r²SCAN+rVV10 run on Si(111) capped by a monolayer of Br, one on each topmost Si, etch step (*Si)2SiBr2 + HBr(g) → (*Si)SiBr3 + *SiH (HBr breaking the Si-Si back bond; once the site has reacted with 1 HBr), lateral cell area of 1.15 nm² (remark: this method missed its lab check on barriers; a barrierless path may exist; a higher saddle may lie on the way; includes the strain of a crowded layer; other bonds change too; the saddle covers only a later part of the step; the saddle covers only part of the step) finished: reverse barrier = 1.93 eV
RPBE//r²SCAN+rVV10 run on α-cristobalite SiO2(101) with 4.9 Si-H per nm², etch step (*O)3SiH + HF(g) + NH3(g) → (*O)2SiHF + *OH + NH3(g) (HF breaking the Si-O back bond, with NH3 as the proton's relay), 1.63 nm² cell (remark: r2SCAN+rVV10 missed its lab check on barriers; a higher saddle may lie on the way; the saddle covers only a later part of the step; the saddle covers only part of the step) finished: reverse barrier from the adsorbed products = 0.16 eV